DFT results

Within DFT (PBEsol), CeZr3O8 (space group Pm-3m) is found to have a mass density of 6.591 g/cm³, a mean nearest-neighbor separation of 2.217 Å, a lattice parameter a of 5.149 Å, an average bond length from Ce to its 8 closest atoms of 2.287 Å and an average bond length from Zr to its 8 closest atoms of 2.211 Å.